## Cs₂HgSe₂ in Pbam, No. 55
r²SCAN+rVV10 results
ε_s: 6.6

## LiSbZn in F4̄3m, No. 216
HSE06 hybrid DFT results
high-frequency dielectric constant ε_∞: 11.76
lowest optical phonon frequency at Γ: 151 cm^-1
highest Γ-point phonon frequency including LO–TO splitting: 310 cm^-1

## HfCoGe in Pnma
r2SCAN meta-GGA results
computed VBM–CBM gap: 0.00 eV

## Ti2Ir2ZnSn2 in R3m
r2SCAN meta-GGA results
magnetic moment per atom: 0.00 μ_B/atom

## galena (PbS) in Fm3̄m, No. 225
r²SCAN, averaged at 300 K results
direction-averaged hole mass: 0.17 m₀
measured: hole mass 0.1 m_e (approximate)

## O₂Se in Pbca, No. 61
r²SCAN+rVV10 results
magnetic moment per atom: 0.00 μ_B/atom

## AlN₅Ti₄ in P4/nmm, No. 129
r2SCAN meta-GGA results
RMS Fermi velocity v_F,rms: 6.11 10⁵ m/s
intermediate plasma frequency ω_p normalized to the smallest ω_p: 8.6

## Al₂NiZn in Fm3̄m, No. 225
r2SCAN meta-GGA results
average volume per atom: 13.0 A^3/atom

## Lu2PdPt in Fm-3m
anisotropic Eliashberg theory in PBEsol results
superconducting critical temperature T_c (anisotropic Migdal–Eliashberg): 0.0 K

## BiIS in C2/m, No. 12
rev-vdW-DF2 results
crystal density: 6.51 g/cc
measured: BiIS (Pnma): density 6.87 g/cm³ (298 K, X-ray)

## AgBaP in P6₃/mmc, No. 194
BEEF-vdW results
magnetic moment per atom: 0.00 μ_B/atom

## pyrite-type NiS₂
r2SCAN meta-GGA results
crystal density: 4.42 g/cc
energy relative to competing phases: -52 meV per atom
cohesion energy: 3.95 eV per atom
measured: density 4.39 g/cm³

## Ga₃GeSr in I4mm, No. 107
r²SCAN, from the optical spectrum results
ħω_p (Drude): 5.25 eV

## Cd(HCO₂)(OH) in Pmn2₁, No. 31
r2SCAN meta-GGA results
average volume per atom: 10.4 A^3/atom

## Ba₂Bi₂O₅ in P2₁/c, No. 14
r2SCAN meta-GGA results
ε_s: 36.8

## Cd₂LiPd in Fm3̄m, No. 225
r2SCAN meta-GGA results
flat-surface absorptance averaged over the solar spectrum: 19 %
−ε′/ε″ (633 nm): 4.49
R(633 nm): 90 %
light transmittance τ_v of a layer of thickness 10 nm under daylight illumination: 60 %
reflectance difference between polarizations at 633 nm: 0 points
principal plasma energy ratio ħω_p,mid/ħω_p,max: 1

## K2NaSb in Cmcm
HSE06 hybrid DFT results
magnetic moment per atom: 0.00 μ_B/atom

## ZnIn2Te4 in I-4
r2SCAN meta-GGA results
crystal density: 5.56 g/cc
energy relative to competing phases: -16 meV per atom
cohesion energy: 2.70 eV per atom
measured: density 5.83 g/cm³ (defect chalcopyrite)

## In₂Mg₃N₄ in P3̄m1, No. 164
a fit to the RPA's screening (on r²SCAN's bands) results
screening wavenumber: 1.30 Å⁻¹

## TiP-type AsZr
PBEsol, fully quasi-harmonic results
PBEsol orientation-averaged coefficient of linear thermal expansion α at 300 K in the full quasiharmonic approximation: 8.3 ppm/°C

## Cl₆Hg₃Se₂Zr in P2₁/c, No. 14
HSE06+D3 results
magnetic moment per atom: 0.00 μ_B/atom

## BaGeHSn in P4/nmm, No. 129
r²SCAN+rVV10, from the optical spectrum results
ħω_p (Drude): 4.78 eV

## defect chalcopyrite CdIn2Se4 in I-4
r²SCAN+rVV10 results
hole effective mass in the heaviest direction: 0.83 m₀
energy separation between the highest and second-highest valence bands at the VBM k-point: 0.00 eV
smallest splitting between the lowest and next conduction bands near the conduction band minimum: 1.70 eV
smallest energy separation to the next band among states near the valence band maximum: 0.00 eV
energy separation between the CBM and the opposite-spin conduction band edge: 0.00 eV
absolute VBM offset between spin channels: 0.00 eV

## GaPN2 in Pc
HSE06 hybrid DFT results
computed minimum vertical gap between the valence and conduction bands: 3.83 eV
crystal density: 4.26 g/cc

## BaSiO3 in Cmc21
r²SCAN+rVV10 results
crystal density: 4.49 g/cc
cohesion energy: 6.38 eV per atom
measured: BaSiO3 (monoclinic): density 4.4 g/cm³

## Li₄NiSi₂Zn in P4̄m2, No. 115
GGA-PBE results
average volume per atom: 12.6 A^3/atom

## FeGaSe₄Tl₂ in P4̄m2, No. 115
HSE06 hybrid DFT results
computed minimum vertical gap between the valence and conduction bands: 1.42 eV

## Sb₂Sn₃Te₃ in Pm3̄m, No. 221
r2SCAN meta-GGA results
computed VBM–CBM gap: 0.00 eV

## GaSeBr in P3m1
HSE06+D3 results
computed VBM–CBM gap: 2.67 eV

## Ge₂P₂S₆ in Pc, No. 7
r2SCAN meta-GGA results
optical dielectric constant calculated with r2SCAN: 6.34

## BiF₆H in P1̄, No. 2, element: Bi
r²SCAN+rVV10 with spin-orbit coupling results
V_zz(Bi): 68.02 10²¹ V/m²
EFG asymmetry parameter η at Bi: 0.12
C_Q(²⁰⁹Bi): 694 MHz
highest pure quadrupole resonance frequency of bismuth-209: 115.5 MHz

## NaLi2CaF5 in P4/mmm
r2SCAN meta-GGA results
magnetic moment per atom: 0.00 μ_B/atom